crystal & space group & system & method & mean fractional phonon linewidth ⟨Γ/ω⟩ at T = 300 K from r²SCAN+U [%] & relative coherence contribution to the lattice thermal conductivity at 300 K (r2SCAN+U) [%] \\
\hline
Cu5O2(PO4)2 & P-1 & temperature: 300 & Boltzmann equation in r2SCAN+U & 5.8 & 32.16 \\